Simulation summary

With HSE06, we obtain for the neutral V_S defect in a sheet of RuS (36-atom supercell) a work function Φ of 5.1 eV.
Calculations on the (001) face of scheelite-type KTcO4 (9.4 Å thick film) with r²SCAN yield a valence band maximum below the vacuum level of 7.9 eV.
With PBEsol, we obtain for the (100) face of tetragonal Zr2Ni2Sn (space group P42/mnm) (10.5 Å thick film) a work function Φ of 3.7 eV.
With SevenNet-0 (machine-learned potential), we obtain for the neutral Ga_Pd defect in rhombohedral CaRuPd2Ga4 (space group R-3m) (32-atom supercell, referenced to the pure elements) an E_form of 1.0 eV.